Computed values

CH3CH2I* dissociation to CH3CHI* and H* on Rh(111) with 1.9 preadsorbed methylcyclopentadienyl groups per nm² (1.57 nm² cell) was studied in r²SCAN+rVV10//rev-vdW-DF2 (remark: the same calculation in rev-vdW-DF2 missed its lab check on clean surfaces' barriers; an adsorbed state may be short-lived; only an estimate, as no saddle converged; the slab's lower magnetic state isn't used; further bonds break past the saddle; the top lies below the separated reactants or products), where its reverse Ea relative to isolated adsorbed products equals -0.15 eV.
Within r²SCAN+rVV10//rev-vdW-DF2, the elementary step Al(CH3)3* → Al(CH3)2* + CH3* on NiAl(110) (Al/Ni termination) precovered with 3.2 CH2CHCH2 per nm² (0.94 nm² cell) (remark: the same calculation in rev-vdW-DF2 missed its lab check on clean surfaces' barriers; the saddle has no imaginary mode on a rigid slab) is found to have a reverse Ea relative to isolated adsorbed products of 0.54 eV.
Within optB88-vdW//rev-vdW-DF2, SiH3CH3(ads) → SiH2CH3(ads) + H(ads) on iPr-dad-precovered (0.6 nm⁻²) Co/Si-terminated CoSi(100) (1.56 nm² cell, iPr-dad: 1,4-diisopropyl-1,4-diazabutadiene) (remark: the same calculation in rev-vdW-DF2 missed its lab check on clean surfaces' barriers) is found to have a reverse Ea relative to isolated adsorbed products of 0.68 eV and a transition-state energy referenced to the vapor-phase reactant of -0.95 eV.
Within RPBE//rev-vdW-DF2, surface AlH(CH3)2 splitting into AlH(CH3) and CH3, all adsorbed, on Al/Ir-terminated IrAl(110) precovered with 7.8 CH3 per nm² (1.02 nm² cell) (remark: the surface itself rearranges; the layer rearranges into a higher form than its reference, and a lower one may exist; the saddle has no imaginary mode on a rigid slab) is found to have a reverse Ea relative to isolated adsorbed products of 1.30 eV.
TaI dissociation (TaI* → Ta* + I*) on TaSi2(10-12), Si terminated, at an Si precoverage of 15.7 per nm² (1.53 nm² cell) was studied in r²SCAN+rVV10//rev-vdW-DF2 (remark: the same calculation in rev-vdW-DF2 missed its lab check on clean surfaces' barriers; the surface itself rearranges; the layer rearranges into a lower form than its reference; an adsorbed state may be short-lived; counts from the reactant's rearranged layer; the top may be too high, as its layer is in a higher form than the reactant's; the layer is metastable), where its reverse Ea relative to isolated adsorbed products equals 0.30 eV.
Within rev-vdW-DF2, the Si3H8* → SiH3SiHSiH3* + H* step on Si-terminated CoSi2(111) at an N,N'-diisopropylacetamidinate (iPr-amd) precoverage of 1.3 nm⁻² (1.49 nm² cell, iPr-amd: N,N'-diisopropylacetamidinate) (remark: this method missed its lab check on clean surfaces' barriers; an adsorbed state may be short-lived) is found to have a reverse Ea relative to isolated adsorbed products of 1.53 eV.
Within r²SCAN+rVV10//rev-vdW-DF2, the reaction SiCl* → Cl* + Si* on Ni-terminated δ-Ni2Si(100) (axes b < a < c) precovered with 15.3 Si per nm² (1.05 nm² cell) (remark: the same calculation in rev-vdW-DF2 missed its lab check on clean surfaces' barriers; the barrier may be too high, as the path starts above the reactants' lowest state) is found to have a reverse Ea relative to isolated adsorbed products of 1.20 eV.
SiH2I2* dissociation to SiH2I* + I* over I-precovered (5.6 nm⁻²), Si-terminated tetragonal WSi2(112) (1.24 nm² cell) was studied in optB88-vdW//rev-vdW-DF2 (remark: the same calculation in rev-vdW-DF2 missed its lab check on clean surfaces' barriers; the surface itself rearranges; the layer rearranges into a higher form than its reference, and a lower one may exist; an adsorbed state may be short-lived; the layer has a lower arrangement that the search missed; may include a further rebuilding of the surface), where its reverse Ea relative to isolated adsorbed products equals 1.30 eV.
Within RPBE//rev-vdW-DF2, the reaction SiH2I2* → SiH2I* + I* on Ni/Si-terminated NiSi(111) precovered with 8.6 CO per nm² (1.16 nm² cell) (remark: the surface itself rearranges; the layer rearranges into a higher form than its reference, and a lower one may exist) is found to have a reverse Ea relative to isolated adsorbed products of 2.46 eV.
Within RPBE//rev-vdW-DF2, the surface reaction SiH3Cl_ad → SiH2Cl_ad + H_ad on Si-terminated NbSi2(10-12) in the presence of 16.3 coadsorbed F per nm² (1.53 nm² cell) (remark: the surface itself rearranges; an adsorbed state may be short-lived; the layer rearranges into a higher form than its reference, and a lower one may exist; the layer has a lower arrangement that the search missed; the layer rearranges into a lower form than its reference; may include a further rebuilding of the surface; only an estimate, as no saddle converged) is found to have a reverse Ea relative to isolated adsorbed products of 0.59 eV.
Within RPBE//rev-vdW-DF2, the surface reaction SiH3CH3* → SiH2CH3* + H* on silicon-terminated tetragonal MoSi2(112) precovered with 4.0 N(CH3)2/nm² (1.24 nm² cell) (remark: the barrier may be too high, as the path starts above the reactants' lowest state; the saddle has no imaginary mode on a rigid slab; the barrier may be too low, as DFT didn't follow the whole path) is found to have a reverse Ea relative to isolated adsorbed products of 1.53 eV and a transition-state energy referenced to the vapor-phase reactant of 2.04 eV.
the reaction H2* → 2 H* on Mo(110) precovered with 3.6 PF3 per nm² (1.12 nm² cell) was studied in RPBE//rev-vdW-DF2, where its reverse Ea relative to isolated adsorbed products equals 1.05 eV.
Within rev-vdW-DF2, the reaction H2* → 2 H* on Ru(10-15) precovered with 1.8 chd per nm² (1.69 nm² cell, chd: 1,3-cyclohexadiene) (remark: this method missed its lab check on clean surfaces' barriers) is found to have a reverse Ea relative to isolated adsorbed products of 0.74 eV and a transition-state energy referenced to the vapor-phase reactant of -0.54 eV.
the surface reaction TaCl5_ad → TaCl4_ad + Cl_ad on Al-terminated Al3Ta(110) in the presence of 4.3 coadsorbed I per nm² (1.4 nm² cell) was studied in RPBE//rev-vdW-DF2 (remark: the layer rearranges into a higher form than its reference, and a lower one may exist; an adsorbed state may be short-lived; the top lies below the separated reactants or products), where its reverse Ea relative to isolated adsorbed products equals -0.89 eV.
Within RPBE//rev-vdW-DF2, the reaction Si2H6* + Cl* → SiH3SiH2* + HCl* on Ru/Si-terminated CsCl-type RuSi(110) precovered with 7.2 Cl per nm² (0.97 nm² cell) (remark: an adsorbed state may be short-lived; the surface itself rearranges; an adsorbate has partly split; the barrier may be far too high, as the path may not begin at the reactant's lowest pose; the layer rearranges into a higher form than its reference, and a lower one may exist) is found to have a reverse Ea relative to isolated adsorbed products of 0.91 eV.
the reaction AlH(CH3)2* → AlH(CH3)* + CH3* on Al/Sc-terminated Al3Sc(111) precovered with 2.5 (MeCp) per nm² (2.03 nm² cell) was studied in r²SCAN+rVV10//rev-vdW-DF2 (remark: the same calculation in rev-vdW-DF2 missed its lab check on clean surfaces' barriers; the surface itself rearranges; may include a further rebuilding of the surface), where its reverse Ea relative to isolated adsorbed products equals 0.71 eV and its transition-state energy referenced to the vapor-phase reactant equals -0.80 eV.